Q: What does DFT (r2SCAN) give for antiperovskite PbLa3C?
A: The density is 7.34 g/cm³, the energy above competing phases is -48 meV/atom, the cohesive energy is 5.03 eV/atom and the states at Fermi level is 0.49 per eV per atom.

Task: estimate the DFT (r2SCAN) result for AlMgKF6 [P4/nmm, #129].
Answer: density 3.01 g/cm³, energy above competing phases 70 meV/atom and cohesive energy 4.91 eV/atom

Q: What does DFT (r2SCAN) give for EuB8O7N4 [P1, #1]?
A: The density is 3.21 g/cm³, the energy above competing phases is 57 meV/atom, the cohesive energy is 6.71 eV/atom and the states at Fermi level is 0.08 per eV per atom.

Q: What does r²SCAN+rVV10 give for ZnBaGe2Se6 [P1, #1]?
A: The density is 5.16 g/cm³, the energy above competing phases is -1 meV/atom and the cohesive energy is 3.69 eV/atom.

Q: What does r²SCAN+rVV10 give for SnCs4Cl6 [P4/mnc, #128]?
A: The density is 3.60 g/cm³, the energy above competing phases is 41 meV/atom and the cohesive energy is 3.33 eV/atom.

Q: What does r²SCAN+U give for Cu4ScCl7 [F-43m] (no spin)?
A: The density is 3.20 g/cm³.

Q: What does DFT (r2SCAN) give for MoEuO4Br [C2/m, #12]?
A: The density is 4.90 g/cm³, the energy above competing phases is -31 meV/atom and the cohesive energy is 5.35 eV/atom.

Q: What does r²SCAN+rVV10 give for KCoS2 [C2/c]?
A: The density is 2.92 g/cm³, the energy above competing phases is 41 meV/atom and the cohesive energy is 3.83 eV/atom.